DFT results

With r²SCAN+rVV10, we obtain for platinum (remark: doubtful) a mean density of states in a window of roughly ±0.4 eV centred on E$_{F}$ of 1.441 states/eV per atom.

With GGA-PBEsol, we obtain for HfZr5N6 (space group C2/m) a mean density of states in a window of roughly ±0.4 eV centred on E$_{F}$ of 0.304 states/eV per atom.

Calculations on a neutral titanium-on-gallium antisite defect in YTi$_{2}$Ga$_{4}$ (space group I4/mmm, No. 139) (supercell of 28 atoms) with r²SCAN+rVV10 yield a mean density of states in a window of roughly ±0.4 eV centred on E$_{F}$ of 0.739 states/eV per atom.

With GGA-PBEsol, we obtain for ordered Hf$_{0.5}$Ti$_{0.5}$GeSi (space group F222, No. 22) a mean density of states in a window of roughly ±0.4 eV centred on E$_{F}$ of 0.335 states/eV per atom.

With r²SCAN+rVV10, we obtain for a neutral molybdenum monovacancy in TiMoS$_{2}$Se$_{2}$ (space group P3m1, No. 156) (supercell of 24 atoms) a mean density of states in a window of roughly ±0.4 eV centred on E$_{F}$ of 0.408 states/eV per atom.

Calculations on InPbTe$_{2}$ (space group R$\bar{3}$m, No. 166) with MS2 yield a mean density of states in a window of roughly ±0.4 eV centred on E$_{F}$ of 0.428 states/eV per atom.

With revPBE, we obtain for a neutral platinum interstitial in CoPtSi$_{4}$ (space group R$\bar{3}$m, No. 166) (supercell of 24 atoms) a mean density of states in a window of roughly ±0.4 eV centred on E$_{F}$ of 0.221 states/eV per atom.

With GGA-PBEsol, we obtain for a gallium substitutional on gold (site 1 of 3) in AuCuSn$_{2}$ (space group R3, No. 146) (1 out of 6) a mean density of states in a window of roughly ±0.4 eV centred on E$_{F}$ of 0.357 states/eV per atom.